Simulation summary

Compound, System, Theory, Remark, Lower bound on the magnitude of the TS imaginary frequency [cm⁻¹]
amorphous SiO2 surface bearing 4.1 Si-CH3 groups per square nanometer, "etch step (*O)3Si(CH3) + HF(g) + HF(g) → (*O)3SiF + CH4(g) + HF(g) (HF replacing CH3, with a second HF as the proton's relay), at the Si atom initially coordinated to three O at 1.62, 1.64 and 1.67 Å and one C at 1.85 Å, breaking the 1.85 Å bond, 1.45 nm² supercell", r2SCAN+rVV10, one patch of a glass that a learned potential made; one site of one small amorphous model, 1168